According to HSE06 with spin-orbit coupling, Ga3ZnCd2As3S3 (Pmm2) (donors: 5, acceptors: 5, bias: 0.3) has a calculated difference between the lowest direct and fundamental band gaps (E_dir − E_g) of 0.00 eV and a DOS effective mass of electrons in the n region of 0.14 m0.